aqueous 1:1 reaction of [Co(H2O)6]³⁺ with the SO4²⁻ anion yielding [Co(SO4)(H2O)5]⁺ plus H2O, ligand, in any protonation state: sulfate | ωB97M-V/SMD//B3LYP-D4 with no outer waters (remark: this method missed its lab check; the method's mean absolute error on like measurements is 8.1 log units) | decadic logarithm of the complexation constant at 25 °C: 19.8 | standard reaction Gibbs energy at 25 °C: -112.9 kJ mol⁻¹